Computed values

With r2SCAN+rVV10, we obtain for a shorted capacitor of wurtzite Al0.67Sc0.33N (0001) between Pt(111) electrodes (6 cation planes thick, ordered alloy with zigzag chains of the rarer cation, fcc Pt strained to fit the film, abrupt single-domain model) (remark: the same calculation in HSE06 missed its lab check; the film is so thin that its interfaces distort its middle) an electron barrier (interface that the polarization points away from) of 1.99 eV, an electron barrier (interface that the polarization points toward) of 2.20 eV, a hole barrier (interface that the polarization points away from) of 1.37 eV and a hole barrier (interface that the polarization points toward) of 1.16 eV.
Calculations on (111)-oriented polar orthorhombic ZrO₂ (space group Pca2_1) between short-circuited nitrogen-terminated MoN(0001) electrodes (monodomain ferroelectric 6 cation layers thick, NiAs-phase MoN strained to be commensurate with it, sharp interfaces, zero of polarization at cubic fluorite) with RPBE on r2SCAN+rVV10 geometries (remark: the same calculation in HSE06 missed its lab check; an electrode reconstructed; the film became distorted at an interface) yield an electron barrier (interface that the polarization points away from) of 2.57 eV, an electron barrier (interface that the polarization points toward) of 2.31 eV, a hole barrier (interface that the polarization points away from) of 1.38 eV and a hole barrier (interface that the polarization points toward) of 1.64 eV.
Calculations on a (001)-oriented ferroelectric BaTiO₃ film (P4mm) sandwiched between short-circuited rhodium-terminated RhAl(001) electrodes (thickness 17 cation planes, terminated by BaO, RhAl in the CsCl structure strained to match the ferroelectric, abrupt junctions, single-domain state) with PBEsol on r2SCAN+rVV10 geometries (remark: the same calculation in HSE06 missed its lab check; the electrode is strained by up to 5.7%) yield an electron barrier (interface that the polarization points away from) of 0.32 eV, an electron barrier (interface that the polarization points toward) of 0.41 eV, a hole barrier (interface that the polarization points away from) of 1.51 eV and a hole barrier (interface that the polarization points toward) of 1.42 eV.
With PBEsol on r2SCAN+rVV10 geometries, we obtain for a polar Pca2_1 ZrO₂(001) slab between the (111) faces of two iridium electrodes shorted together (8 cation monolayers, single-domain state, abrupt contacts to face-centred cubic Ir strained onto the film, P defined relative to centrosymmetric cubic fluorite) (remark: the same calculation in HSE06 missed its lab check; the electrode is strained by up to 6.2%) an electron barrier (interface that the polarization points away from) of 2.26 eV, an electron barrier (interface that the polarization points toward) of 1.99 eV, a hole barrier (interface that the polarization points away from) of 1.60 eV and a hole barrier (interface that the polarization points toward) of 1.87 eV.
Calculations on a shorted capacitor of tetragonal (P4mm) BaTiO3 (001) between Pt(001) electrodes (17 cation planes thick, ending in BaO, at -3% biaxial strain, fcc Pt strained to fit the film, single domain) with HSE06 band edges on the r2SCAN+rVV10 line-up (remark: this method missed its lab check; an interface reacted) yield an electron barrier (interface that the polarization points away from) of 0.92 eV, an electron barrier (interface that the polarization points toward) of 1.22 eV, a hole barrier (interface that the polarization points away from) of 2.53 eV and a hole barrier (interface that the polarization points toward) of 2.23 eV.
Calculations on a metal-ferroelectric-metal stack of (001)-oriented P4mm PbZr₀.₅Ti₀.₅O₃ and Pt(001) electrodes at zero bias (17 cation planes thick, ending in (Zr,Ti)O2, ordered alloy, fcc Pt strained to fit the film, abrupt single-domain model) with HSE06 band edges on the r2SCAN+rVV10 line-up (remark: this method missed its lab check) yield an electron barrier (interface that the polarization points away from) of 1.75 eV, an electron barrier (interface that the polarization points toward) of 1.33 eV, a hole barrier (interface that the polarization points away from) of 1.79 eV and a hole barrier (interface that the polarization points toward) of 2.20 eV.
With TASK on r2SCAN+rVV10 geometries, we obtain for a polar Pca2_1 Hf₀.₅Zr₀.₅O₂(001) slab between the (110) faces of two molybdenum electrodes shorted together (8 cation planes thick, ordered alloy, bcc Mo strained to fit the film, abrupt single-domain model, polarization counted from cubic fluorite, with W in place of all the outermost cations and 1 O added for each outermost cation at its top interface, polarized away from the top interface) (remark: the same calculation in HSE06 missed its lab check; the film became distorted at an interface) an electron barrier (interface that the polarization points away from) of 2.69 eV, an electron barrier (interface that the polarization points toward) of 1.79 eV, a hole barrier (interface that the polarization points away from) of 2.67 eV and a hole barrier (interface that the polarization points toward) of 3.57 eV.
Calculations on a short-circuited metal-ferroelectric-metal capacitor of P4mm PbTiO₃(001) with MoO₂-terminated SrMoO₃(001) as the metal (tFE = 17 cation layers, PbO-terminated, cubic perovskite SrMoO₃ strained to the FE lattice, sharp interfaces, single domain) with LDA on r2SCAN+rVV10 geometries (remark: the same calculation in HSE06 missed its lab check; sensitive to the k-mesh; carriers spilled into the film in r2SCAN+rVV10, so barriers and fields reflect a pinned band edge, not the interface) yield an electron barrier (interface that the polarization points away from) of 0.22 eV, an electron barrier (interface that the polarization points toward) of -0.60 eV, a hole barrier (interface that the polarization points away from) of 1.36 eV and a hole barrier (interface that the polarization points toward) of 2.18 eV.
Calculations on the short-circuited WN/wz-Al₀.₆₇Sc₀.₃₃N/WN heterostructure (N-terminated electrodes, all layers (0001)-oriented) (film thickness: 8 cation planes, alloy order: zigzag minority-cation chains, electrodes: NiAs-type WN strained to the film, interfaces: abrupt, single domain) with PBEsol in Quantum ESPRESSO on r2SCAN+rVV10 geometries (remark: the same calculation in HSE06 missed its lab check; an electrode reconstructed; a band edge is near the Fermi level in r2SCAN+rVV10, so carriers may spill into the film) yield an electron barrier (interface that the polarization points away from) of 2.26 eV, an electron barrier (interface that the polarization points toward) of 2.63 eV, a hole barrier (interface that the polarization points away from) of 0.60 eV and a hole barrier (interface that the polarization points toward) of 0.23 eV.
With spin-polarized r2SCAN+rVV10 on geometries relaxed without spin, we obtain for a shorted capacitor of tetragonal (P4mm) PbTiO3 (001) between Ni-ended NiAl(001) electrodes (17 cation planes thick, ending in TiO2, CsCl-type NiAl strained to fit the film, abrupt single-domain model) (remark: the same calculation in HSE06 missed its lab check; carriers spilled into the film in r2SCAN+rVV10, so barriers and fields reflect a pinned band edge, not the interface) an electron barrier (interface that the polarization points away from) of 0.69 eV, an electron barrier (interface that the polarization points toward) of -0.44 eV, a hole barrier (interface that the polarization points away from) of 1.29 eV and a hole barrier (interface that the polarization points toward) of 2.42 eV.
Calculations on a shorted capacitor of tetragonal (P4mm) PbTiO3 (001) between Pd(001) electrodes (17 cation planes thick, ending in PbO, fcc Pd strained to fit the film, abrupt single-domain model) with LDA on r2SCAN+rVV10 geometries (remark: the same calculation in HSE06 missed its lab check) yield an electron barrier (interface that the polarization points away from) of 1.19 eV, an electron barrier (interface that the polarization points toward) of 0.48 eV, a hole barrier (interface that the polarization points away from) of 0.43 eV and a hole barrier (interface that the polarization points toward) of 1.13 eV.
Calculations on ferroelectric orthorhombic (Pca2_1) Hf₀.₅Zr₀.₅O₂(001) sandwiched between short-circuited Co-terminated CoSi₂(001) electrodes (ordered alloy slab spanning 8 cation planes, fluorite-phase CoSi₂ constrained to the film's in-plane lattice, one domain, abrupt interfaces, polarization defined against cubic fluorite) with HSE06 band edges on the r2SCAN+rVV10 line-up (remark: this method missed its lab check; the electrode is strained by up to 5.1%) yield an electron barrier (interface that the polarization points away from) of 2.01 eV, an electron barrier (interface that the polarization points toward) of 3.19 eV, a hole barrier (interface that the polarization points away from) of 3.78 eV and a hole barrier (interface that the polarization points toward) of 2.60 eV.